r²SCAN predicts that tetragonal Ta2Co3IrGa2 (P-4m2) has a bulk modulus of 225 GPa.
r²SCAN gives tetragonal ScO(OH) (I4/m) a formation energy of -2.77 eV/atom. As measured, ScO(OH) (orthorhombic) has a formation enthalpy of -1093.3 kJ/mol (298 K).
r²SCAN predicts that orthorhombic PdRhSe2S2 (Pca21) has a shear modulus of 22 GPa and a Young's modulus of 58 GPa.
r²SCAN predicts that triclinic Cu21Mn3Si3O12(PO4)5 (P1) has a shear modulus of 24 GPa and a Young's modulus of 64 GPa.
r²SCAN gives the (013) surface of EuSc4O6 (Cmcm) a surface energy of 1.09 J/m2.
HSE06+D3 gives Ni4RhGaAl4 (R3m) a density of 7.38 g/cm³ and an energy above competing phases of 30 meV/atom.
RPBE predicts that the monoclinic TiSi39C40 (010) surface (Pm) has an adsorption energy of C by RPBE of 2.64 eV.
r²SCAN gives Ca2YTh3Sb6 (P-31m) a formation energy of -1.13 eV/atom.
r²SCAN gives CaHfO3 (Im-3) a volume of 13.0 Å³/atom.
RPBE predicts that the triclinic Ni3Pd2Au (001) surface (P-1) has an adsorption energy of whole CO in RPBE of -1.27 eV.
r²SCAN gives the Vac_Pb[0] defect in cubic K2Pb2O3 (I213) a change of the net moment by a vacancy of 0.34 μB.
r²SCAN gives hexagonal KPd2Ge (P63/mmc) a mean surface energy of the equilibrium shape of 0.67 J/m², a share of the equilibrium shape on its main form of face of 34 %, a flatness of the equilibrium shape of 1.65, an elongation of the equilibrium shape of 1, a sphericity of the equilibrium shape of 0.91 and a formation energy of a 5 nm particle of -0.228 eV per atom.
r²SCAN predicts that HfPd5Sb2 (I4/mmm) has a shear modulus of 21 GPa and a Young's modulus of 55 GPa.
r2SCAN+rVV10 predicts that hexagonal LiLa3GeS7 (P63) has a bulk modulus of 67 GPa.
r2SCAN+rVV10 gives orthorhombic CsY2CuTeSe3 (Cmcm) a volume of 28.3 Å³/atom.
r²SCAN gives tetragonal Ti4Ir2Au2Zn (I4/mmm) a bulk modulus of 169 GPa.